Computed values

Crystal  Space group  System  Theory  Remark  Mean in-plane stress, positive in tension [GPa]
Y4HfZr3O14  R-3m  +3% biaxial strain in the (0001) plane, other dimensions held  r2SCAN  -  10.70
NbVRu3Si2  R3m  +3% biaxial strain in the (0001) plane, other dimensions held  r2SCAN  -  14.61
Ba2ZnAl  Imm2  -1.5% biaxial strain in the (100) plane  N12  -  -1.091
In8As7Sb  P-4m2  +3.6% biaxial strain in the (001) plane  r²SCAN+D3(BJ)-ATM  -  2.366
SiGe3N4O2  P1  +4.5% biaxial strain in the (001) plane  r2SCAN  -  10.48
FeAlSn  I4mm  +2.25% biaxial strain in the (001) plane  LAK  doubtful  1.092
Na2ZrSeO6  R-3  +2% biaxial strain in the (0001) plane, other dimensions held  PBEsol  -  6.591
In3AlGaPAs4  C2  -4.5% biaxial strain in the (100) plane  HSE06  doubtful: the result may have an error that comes from the set-up or the analysis  -4.896
Y4FeRuCo2  Pm  -0.75% biaxial strain in the (010) plane  HSE06  -  -0.536
Pb2SeS  P4/mmm  +1.5% biaxial strain in the (001) plane  MS2  -  2.011
Tl2Te  P-3m1  +4.5% biaxial strain in the (0001) plane, other dimensions held  PBEsol  doubtful: it relaxed to a cell whose proportions differ from the given one's by over 8%  2.182
DyRuNi  Imma  -3.6% biaxial strain in the (100) plane  PBEsol  -  -6.449